First-principles data

PBEsol run on Ti at the Σ5 (210)[001] symmetric tilt grain boundary in fcc Rh, 1.24 solute atoms per nm² (remark: the same calculation in r2SCAN missed its lab check) finished: E_seg at the most stable site (reference: most stable site in bulk Rh, negative = bound) = -0.08 eV